| Crystal | Symmetry | System | Method | Remark | Result | expt. |
|---|---|---|---|---|---|---|
| Ba$_2$ZrTiO$_6$ | No. 25 | at 6 GPa | rigid-ion Morse (force field) | doubtful | average volume per atom 13.4 A^3/atom | - |
| ordered Sc$_{0.6}$Al$_{0.4}$N | No. 12 | +3% equibiaxial strain in (100) | r²SCAN | doubtful: two programs disagree under PBEsol | strain energy 25.96 meV/atom | - |
| Mn$_3$NiN (manganese nickel nitride) | No. 115 | -2.4% equibiaxial strain in (001) | SevenNet-l3i5 (machine-learned potential) | doubtful | strain energy 5.627 meV/atom; direction-averaged in-plane stress σ$_{ip}$ (positive for tension) -4.015 GPa | - |
| Ba$_2$AlTaO$_6$ (barium aluminum tantalate) | No. 225 | - | GGA-PBEsol | - | bulk elastic modulus 176 GPa | - |
| one-dimensional long-period superstructure PdCu$_3$ | No. 123 | - | GGA-PBE | - | theoretical bandgap 0.00 eV | PdCu3 (Fm-3m): band gap 0 eV (a metal, no gap) |
| L11 NiCu | - | - | LAK | - | avg. Fermi velocity v$_F$ 4.736 10⁵ m/s | - |
| B1 carborundum | - | - | GFN1-xTB (tight binding) | - | transverse sound velocity v$_t$ of the polycrystalline aggregate 7.508 km/s; θ$_D$ from the mean sound velocity 1172 K | SiC (3C, F-43m): Debye temperature 1200 K (quoted as acoustic-phonon Debye temperature, approximate); SiC (phase not stated): transverse speed of sound 7.2 km/s (ceramic, armour-grade tile, density 3.155 g/cm3, ultrasonic) |
| GaAlB$_2$N$_4$ | No. 6 | - | GGA-PBE | - | average volume per atom 8.6 A^3/atom | - |
| CsPbHBr$_2$ | No. 123 | - | SevenNet-l3i5 (machine-learned potential) | - | average volume per atom 34.4 A^3/atom | - |
| CsCl-type ruthenium monoaluminide | - | +2% strain applied along the [111] axis | GGA-PBEsol | - | frequency of the lowest Γ-point optical mode (negative values denote imaginary frequencies) 293.8 cm^-1 | - |
| BeZnSe$_2$ | No. 122 | - | SevenNet-0 (machine-learned potential) | - | average volume per atom 20.4 A^3/atom | - |
| BaCaTi$_2$O$_6$ | No. 123 | ε = +2.25% along [100], all other strain components zero | GGA-PBEsol | - | mean nearest-neighbor separation 2.110 angstrom; shortest center-to-vertex distance in the Ca coordination polyhedron 2.684 angstrom; longest Ca bond length in the first coordination shell 2.802 angstrom | - |
| HgPbF$_6$ | No. 123 | - | r2SCAN+D3(BJ) | - | mass density 5.196 g/cc; mean nearest-neighbor separation 2.117 angstrom; unit-cell parameter a 4.318 angstrom; unit cell dimension c 8.943 angstrom; avg. NN distance at the Pb site (2 neighbors) 2.046 angstrom | - |
| LaLuIn$_2$O$_6$ | No. 121 | lattice parameters set to LaLuSc$_2$O$_6$ values | HSE03 | - | theoretical bandgap 3.80 eV | - |
| ordered Hf$_{0.25}$Ti$_{0.75}$Si | No. 47 | -0.5% equibiaxial strain in (010) | GGA-PBEsol | - | longest Hf bond length in the first coordination shell 2.889 angstrom; strain component in the direction normal to (010) 0.596 % | - |
| Sr2BiNbO6 | Pmm2 | on the lattice of Ba2BiNbO6 | GGA-PBEsol | - | mean nearest-neighbor separation 2.088 angstrom; avg. NN distance at the Sr site (8 neighbors) 2.802 angstrom | - |